Calculated properties

compound; space group; method; lattice thermal conductivity along the most conductive direction at room temperature (BTE, r2SCAN) [W m⁻¹ K⁻¹]
NaScSnO₄; Pmc2₁, #26; r2SCAN; 12.20